Calculated properties

Compound, Symmetry, Theory, Volume [Å³ per atom]
Ta2Sr2K2Cs3O8F3, C2/m, r²SCAN, 23.6